Computed values

Formula & Space group & System & Functional & Remark & Result \\
\hline
Sr2CaIn2As4 & P-1 & neutral In-on-As antisite (next to 1 Ca, 3 In and 3 Sr), 36-atom cell, from the pure elements & AM05 & doubtful: it includes the strain energy of another functional's geometry & formation enthalpy 1.8 eV \\
AuSe$_{6}$Br$_{2}$ & #2 & - & r²SCAN & doubtful: the average over energy may be far from the value at the Fermi level itself, and can even change the other way & DOS within ~0.4 eV of E$_{F}$ 0.290 states/eV per atom \\
Ca2MgPt4Al3 & P-4m2 & neutral Ca vacancy, 40-atom cell & HSE & - & DOS within ~0.4 eV of E$_{F}$ 0.299 states/eV per atom \\
Mg$_{3}$Ru$_{3}$Ga$_{2}$B & #157 & In on the Ga site, on 1 of 6 sublattice sites & r²SCAN & - & a 6.868 Å; c-axis lattice parameter 3.114 Å; average nearest-neighbor distance at the 9-coordinate dopant site 2.726 Å; ΔV$_{atom}$/V$_{atom}$ 1.980 % \\
MgScAu$_{2}$ & #194 & neutral Mg-on-Sc antisite defect, periodic cell with 32 atoms & r2SCAN+SOC & - & DOS within ~0.4 eV of E$_{F}$ 0.503 states/eV per atom \\
CoNi$_{4}$Cu$_{2}$ & #12 & - & GGA-PBEsol & - & mean nearest-neighbour (NN) distance of cobalt for a coordination number of 12 2.458 Å; mean nearest-neighbour (NN) distance of nickel for a coordination number of 12 2.465 Å \\
TaIr$_{4}$Al$_{5}$ & #123 & - & DFT-LDA & - & DOS within ~0.4 eV of E$_{F}$ 0.279 states/eV per atom \\
Sc$_{2}$PTe$_{2}$ & #166 & ultrathin sheet, 2 ML & r2SCAN+SOC & - & work function 5.6 eV \\
cubic dizirconium carbide(001) & #227 & t$_{film}$ = 4.7 Å & HSE & doubtful: the gap is so narrow that the bands may be crossed or inverted & calculated band-gap energy 0.1 eV \\
Ir5InAl4 & P4/mmm & (101) surface, 8.8 Å film & GGA-PBEsol & - & DOS within ~0.2 eV of E$_{F}$ 0.481 states/eV per atom \\
Cd$_{4}$HgSeTe$_{4}$(010) & #8 & t$_{film}$ = 6.8 Å & r2SCAN+D3(BJ)+SOC & doubtful: it includes the strain energy of another functional's geometry & surface energy γ 0.4 J/m² \\
Li$_{2}$TlCl$_{3}$ & - & (010)-oriented film, about 8 Å thick, orientation given in the ordered crystal's axes, with indium in place of the outermost thallium & optB88-vdW & - & CBM depth below vacuum 3.3 eV \\